First-principles data

## Pd2Cu2InSn (I4mm), (100) surface, 7.5 Å film
r²SCAN results
work function: 4.5 eV

## Ca$_4$LaSe$_5$ (110) surface (I4/mmm), 8.9 Å thick film
PBEsol results
work function: 2.6 eV

## BaPt$_2$Zn$_2$ (I4/mmm), Pt$_{i}^{×}$, supercell of 25 atoms
r²SCAN results
density of states within about 0.4 eV of the Fermi energy: 0.332 states/eV per atom

## Y$_3$Ru$_3$Ga$_8$ (C2/m), V$_{Y}^{×}$ (12-fold site), supercell of 28 atoms
r²SCAN results
average outward breathing displacement of the defect's nearest neighbours: -0.059 Å
largest displacement magnitude among host-lattice atoms: 0.205 Å

## CuAuSn (110) surface (F$\bar{4}$3m), 4.3 Å thick film
r2SCAN+SOC results
surface energy: 0.9 J/m2

## SrCa2In2Ge (Cmcm)
r²SCAN results
density of states within about 0.4 eV of the Fermi energy: 0.430 states/eV per atom

## MgAl$_{10}$O$_{16}$ (R3m)
RS-DDH results
calculated width of the largest electronic gap close to E$_F$: 8.004 eV
calculated occupied-unoccupied gap: 8.004 eV

## ScNiAl$_4$ (110) surface (P2$_1$/m), 11.4 Å thick film
r²SCAN results
average nearest-neighbor distance ⟨d$_{NN}$⟩: 2.481 Å
film thickness t from the outermost nuclear positions: 10.66 Å
closest atom–atom distance: 2.288 Å